Simulation summary

MACE-MPA-0 (machine-learned potential) run on CrHfZrSe [#38], periodic 1/1 multilayer finished: bulk modulus B0 = 103 GPa
PET-OMat-S+D3(BJ) (machine-learned potential) run on Cu₃KCsRbP₂ [#160], periodic 1/1 multilayer finished: bulk modulus B0 = 27 GPa
PET-OMat-S (machine-learned potential) run on SnZnTe₂ [#166], periodic 1/1 multilayer finished: bulk modulus B0 = 44 GPa
MACE-MPA-0 (machine-learned potential) run on NiCuRh₈ [#123], periodic 1/1 multilayer finished: bulk modulus B0 = 240 GPa
SevenNet-0 (machine-learned potential) run on Li2Lu2Pd2SiGe [P3m1], 3 + 3 superlattice finished: bulk modulus B0 = 88 GPa
PET-MAD-S 1.6 (machine-learned potential) run on WMoSiGe₃ [#38], periodic 1/1 multilayer finished: bulk modulus B0 = 172 GPa
PET-OMat-S (machine-learned potential) run on SnAg₂Cu₂Sc [#115], periodic 2/2 multilayer (remark: doubtful: it relaxed to a cell whose proportions differ from the given one's by over 8%) finished: bulk modulus B0 = 89 GPa
PET-MAD-S 1.6 (machine-learned potential) run on AgRu₄MoNbTi [#123], periodic 1/1 multilayer finished: bulk modulus B0 = 201 GPa